PET-MAD-S 1.6 (machine-learned potential) predicts that Zr₂SnWS₆Se₂ (Cm) (remark: doubtful: it includes the strain energy of another functional's geometry) has an energy of mixing from ZrSnS3Se and ZrWS3Se in the Pm structure of 5.254 meV/atom.

r2SCAN predicts that TiTaB₃ (Cmcm) has a density of states within about 0.2 eV of the Fermi level of 0.154 states/eV per atom.

r2SCAN predicts that HfAuZn₄ (112̄0) (P6/mmm) (d_slab = 4.3 Å) has a calculated band gap of 0.0 eV.

PBEsol predicts that brannerite UTi₂O₆ (110) (d_slab = 13.7 Å) has a magnetic moment of 0.2 μB/atom.

PET-MAD-S 1.6 (machine-learned potential) predicts that RaPtCl₆ (R3̄m) has a formation energy of -1.5 eV/atom.

BLYP predicts that Nb5S2 (I4/mmm) (remark: doubtful: it includes the strain energy of another functional's geometry) has a formation energy of -0.5 eV/atom.

r2SCAN gives Al₂In₂AsSb₃ (C2) a bulk modulus of 53 GPa.

r2SCAN gives a neutral Mg vacancy (next to 12 Mg, 1 Ni and 1 Sr) in SrMg11Ni (C2/m) (52-atom cell) a density of states within about 0.4 eV of the Fermi level of 0.514 states/eV per atom.

r²SCAN+SOC predicts that Ru₅Ir₄ (100) (I4/mmm) (d_slab = 16.1 Å) has a density of states within about 0.2 eV of the Fermi level of 1.092 states/eV per atom.

r2SCAN gives EuHBr (100) (P4/nmm) (d_slab = 8.1 Å) an ionization potential of 2.4 eV.

r2SCAN predicts that Ta₁₂SnAu₃ (Fm3̄) has a density of states within about 0.4 eV of the Fermi level of 0.846 states/eV per atom and an energy of mixing from Ta3Sn and Ta3Au in the Pm-3n structure of 0.420 meV/atom.

rev-vdW-DF2 gives Zr₂TaSe₂S₃Te (Cm) a density of states within about 0.4 eV of the Fermi level of 0.398 states/eV per atom.

r2SCAN gives the neutral Rh vacancy (site 1 of 2) in MgWRh₆ (P4/mmm) (32-atom supercell, elemental reference states) a formation energy of 2.4 eV.

r2SCAN gives Zn₅S₃Se₂ (100) (Imm2) (d_slab = 7.7 Å) an electron affinity of 3.4 eV.

PBEsol predicts that a substitutional B impurity at the Pt site (site 1 of 3) in PtS (P4₂/m) (site fraction 1/16) (remark: doubtful: the moment doesn't fit the electron count, so bands are partly filled on this k-mesh) has a net spin moment of the cell of 0.851 μB and a largest spin moment on one atom of 0.270 μB.

r2SCAN predicts that YPtP (112̄0) (P6̄m2) (d_slab = 8.2 Å) has a density of states within about 0.2 eV of the Fermi level of 0.309 states/eV per atom.